Simulation summary

According to vdW-DF-C09, intermetallic Ir₃Rh (P4/mmm, tetragonal) has an average DOS within approximately ±0.2 eV of the Fermi level of 1.004 states/eV per atom and a mean Fermi velocity ⟨vF⟩ of 5.649 10⁵ m/s.
At the v2-sregTM level, ZnGeAs2 (P-4m2) shows an average DOS within approximately ±0.2 eV of the Fermi level of 0.040 states/eV per atom.
At the r2SCAN meta-GGA level, intermetallic Pd₃Al (P6₃/mmc, hexagonal) shows an average DOS within approximately ±0.2 eV of the Fermi level of 0.723 states/eV per atom.
At the HISS level, intermetallic VNb₅ (Cmmm, orthorhombic) (P = 7.5 GPa) (remark: doubtful: it relaxed to a cell whose proportions differ from the given one's by over 8%) shows an average DOS within approximately ±0.2 eV of the Fermi level of 1.013 states/eV per atom.
At the DFT (PBEsol) level, intermetallic LaRu₂Al₂ (I4/mmm, tetragonal) (using the LaRu₂Ga₂ cell parameters) shows an average DOS within approximately ±0.2 eV of the Fermi level of 0.636 states/eV per atom, a direction-averaged Drude plasma frequency of 3.818 eV, a Drude plasma frequency for light polarized in the basal plane of 3.301 eV, a ħω_p,c of 4.685 eV, a mean ρ0 × λ over crystal directions of 14.54 10⁻¹⁶ Ω m² and a (ρλ)_ab of 20.32 10⁻¹⁶ Ω m².
At the DFT-LDA level, V6PtGa (Pm-3) (remark: doubtful) shows an average DOS within approximately ±0.2 eV of the Fermi level of 1.443 states/eV per atom.
At the DFT (PBEsol) level, ZrGa2Si (P4/mmm) shows an average DOS within approximately ±0.2 eV of the Fermi level of 0.517 states/eV per atom, a Hill shear modulus of 37.31 GPa, a Young's modulus E in the Hill approximation of 100.4 GPa, a single-crystal elastic constant C11 of 162.4 GPa, a single-crystal elastic constant C12 of 78.30 GPa and a single-crystal elastic constant C13 of 98.62 GPa.
According to r2SCAN+rVV10, intermetallic ScNi₄Pb (Cmmm, orthorhombic) (using the ScNi₄Ga cell parameters) has an average DOS within approximately ±0.2 eV of the Fermi level of 0.716 states/eV per atom.